{"compound": "α-cristobalite SiO2(101) surface with 4.9 single silanol groups per nm²", "system": "loss peak (mostly the O-H stretch of weakly hydrogen-bonded OH bonded to Si; the lower in wavenumber of 2 such) in the infrared difference spectrum (after less before, reacting groups only, field normal to the surface, 20 cm-1 line width) of the step O-H* + MoCl5 → O-MoCl4* + HCl, 1.6 nm² cell", "method": "r²SCAN+rVV10", "remark": "such values missed their lab check in r2SCAN+rVV10; the product may have lower forms", "ω_harm [cm-1]": 3698}